Simulation summary

At the r2SCAN meta-GGA level, CuScZnZr (P4mm) shows a calculated density of 6.18 g cm⁻³, an energy relative to competing phases of 34 meV per atom, a cohesive energy (E_coh) of 4.03 eV/atom and a N(E_F) of 0.63 per eV per atom.